Calculated properties

Mg$_{3}$CrO$_{5}$ [P4/nmm, tetragonal] | PBE+U | mean atomic volume: 12 Å3/atom
ordered Ge$_{0.25}$Si$_{0.75}$ [Fmm2, orthorhombic] | GFN1-xTB (tight binding) | G$_{Hill}$: 31.56 GPa | aggregate Young's modulus Y (VRH): 83.04 GPa